{"formula": "single Mo adatom on W(110) with Ag in a quarter of its top layer", "xc": "transition-state theory on RPBE with r2SCAN+rVV10's prefactor", "remark": "not checked against measurements; the added element's arrangement is assumed; the prefactor is assumed, and may be tenfold off", "rate per path of exchange with a surface atom (25 °C) [s⁻¹]": 4.5e-11, "rate per path of exchange with a surface atom (100 °C) [s⁻¹]": 2e-06, "rate per path of exchange with a surface atom (250 °C) [s⁻¹]": 0.42, "rate per path of exchange with a surface atom (400 °C) [s⁻¹]": 370}
{"formula": "single W adatom on Ta(110) with In in a quarter of its top layer", "xc": "transition-state theory on PBEsol with r2SCAN+rVV10's prefactor", "remark": "not checked against measurements; the added element's arrangement is assumed; the prefactor is assumed, and may be tenfold off", "rate per path of exchange with a surface atom (25 °C) [s⁻¹]": 3.3e-05, "rate per path of exchange with a surface atom (100 °C) [s⁻¹]": 0.081, "rate per path of exchange with a surface atom (250 °C) [s⁻¹]": 600, "rate per path of exchange with a surface atom (400 °C) [s⁻¹]": 85000}
{"formula": "single W adatom on Mo(110) with Co in a quarter of its top layer", "xc": "transition-state theory on PBEsol", "remark": "not checked against measurements; the added element's arrangement is assumed; the prefactor is assumed, and may be tenfold off", "rate per path of exchange with a surface atom (25 °C) [s⁻¹]": 0.00026, "rate per path of exchange with a surface atom (100 °C) [s⁻¹]": 0.42, "rate per path of exchange with a surface atom (250 °C) [s⁻¹]": 1900, "rate per path of exchange with a surface atom (400 °C) [s⁻¹]": 200000}
{"formula": "single Mo adatom on Cu(100) with In in a quarter of its top layer", "xc": "transition-state theory on RPBE with r2SCAN+rVV10's prefactor", "remark": "not checked against measurements; the adatom is metastable, as it's lower once it enters or rearranges the surface; the adatom is partly embedded, or the surface buckles under it; functionals disagree on its spin; the added element's arrangement is assumed; the prefactor is assumed, and may be tenfold off; only a scale, as the barrier is under 3 kT", "rate per path of exchange with a surface atom (400 °C) [s⁻¹]": 1.2e+11}
{"formula": "single Mo adatom on Ru(0001) with Sb in a quarter of its top layer", "xc": "transition-state theory on RPBE with PBEsol's prefactor", "remark": "not checked against measurements; the added element's arrangement is assumed; the prefactor is assumed, and may be tenfold off", "rate per path of exchange with a surface atom (25 °C) [s⁻¹]": 0.0017, "rate per path of exchange with a surface atom (100 °C) [s⁻¹]": 2.0, "rate per path of exchange with a surface atom (250 °C) [s⁻¹]": 6200, "rate per path of exchange with a surface atom (400 °C) [s⁻¹]": 540000}
{"formula": "single Cu adatom on the Al(100) surface", "xc": "transition-state theory on PBEsol with r2SCAN+rVV10's prefactor", "remark": "the same calculation in r2SCAN+rVV10 missed its lab check on barriers; the prefactor is assumed, and may be tenfold off", "rate per path of exchange with a surface atom (25 °C) [s⁻¹]": 9.5e+06, "rate per path of exchange with a surface atom (100 °C) [s⁻¹]": 1.3e+08, "rate per path of exchange with a surface atom (250 °C) [s⁻¹]": 2.7e+09, "rate per path of exchange with a surface atom (400 °C) [s⁻¹]": 1.4e+10}
{"formula": "single Mo adatom on Co(0001) with Ag in a quarter of its top layer", "xc": "transition-state theory on RPBE", "remark": "not checked against measurements; functionals disagree on its spin; the added element's arrangement is assumed; the prefactor is assumed, and may be tenfold off", "rate per path of exchange with a surface atom (25 °C) [s⁻¹]": 0.00023, "rate per path of exchange with a surface atom (100 °C) [s⁻¹]": 0.47, "rate per path of exchange with a surface atom (250 °C) [s⁻¹]": 2800, "rate per path of exchange with a surface atom (400 °C) [s⁻¹]": 340000}